Computed values

At the harmonic transition-state theory on optB88-vdW//rev-vdW-DF2 level, the reaction Rh(acac)3* → Rh(CH3C(O)CHC(CH2)O)(acac)2* + H* on Rh(111) precovered with 0.6 acac per nm² (1.57 nm² cell, acac: acetylacetonate) (remark: the same calculation in rev-vdW-DF2 missed its lab check on clean surfaces' barriers; may be too fast, as any rise to the separated fragments isn't counted) shows a log10 of the rate constant of the forward reaction in s⁻¹ at 200 °C of 9.0, a log10 of the rate constant of the forward reaction in s⁻¹ at 300 °C of 9.7 and a log10 of the rate constant of the forward reaction in s⁻¹ at 400 °C of 10.2. According to harmonic transition-state theory on optB88-vdW//rev-vdW-DF2, the reaction CCHCHCHC* + O* → CCHCHCC* + OH* on Ru(10-15) (remark: the same calculation in rev-vdW-DF2 missed its lab check on barriers) has a log10 of the forward rate constant in s⁻¹ at 200 °C, per site at unit coverages of -5.2, a log10 of the forward rate constant in s⁻¹ at 300 °C, per site at unit coverages of -2.0, a log10 of the forward rate constant in s⁻¹ at 400 °C, per site at unit coverages of 0.3 and a log10 of the reverse reaction rate per site in s⁻¹ at unit coverages and 300 °C of 2.5. At the harmonic transition-state theory on optB88-vdW//rev-vdW-DF2 level, the reaction Ti(CH3CH(CH3)O)2(NH)* + H* → Ti(CH3CH(CH3)O)(NH)* + CH3CH(CH3)OH* on N/Ti-terminated TiN(100) (remark: the same calculation in rev-vdW-DF2 missed its lab check on barriers; the saddle is only one stage's, and another may be higher; DFT didn't follow the whole path) shows a log10 of the forward rate constant in s⁻¹ at 200 °C, per site at unit coverages of -6.0, a log10 of the forward rate constant in s⁻¹ at 300 °C, per site at unit coverages of -2.8 and a log10 of the forward rate constant in s⁻¹ at 400 °C, per site at unit coverages of -0.6. At the harmonic transition-state theory on optB88-vdW//rev-vdW-DF2 level, CH₂C(a) → CHC(a) + H(a) on the Si-terminated (110) face of Mo₅Si₃ (remark: the same calculation in rev-vdW-DF2 missed its lab check on barriers; the barrier may be too low, as DFT didn't follow the whole path) shows a log10 of the rate constant of the forward reaction in s⁻¹ at 200 °C of 2.4, a log10 of the rate constant of the forward reaction in s⁻¹ at 300 °C of 4.4, a log10 of the rate constant of the forward reaction in s⁻¹ at 400 °C of 5.7 and a log10 of the reverse reaction rate per site in s⁻¹ at unit coverages and 300 °C of 5.5.